Calculated properties

crystal & symmetry & theory & result \\
\hline
Mg₃C₄H₄I₆ & No. 147 & DFT-HSE06 & calculated direct gap E_g^dir 2.55 eV; calculated E_g (with SOC) 2.53 eV \\
Cu₃LiSiTe₂Se₂ & No. 62 & DFT-HSE06 & calculated direct gap E_g^dir 1.56 eV \\
AlTe & No. 12 & DFT-HSE06 & calculated direct gap E_g^dir 2.32 eV \\
HfTiO4 & Pca21 & DFT-HSE06 & calculated direct gap E_g^dir 4.64 eV \\